Computed values

| Compound | Symmetry | Theory | Calculated band gap [eV] |
|---|---|---|---|
| Ag2In | Immm | DFT (LDA) | 0.00 |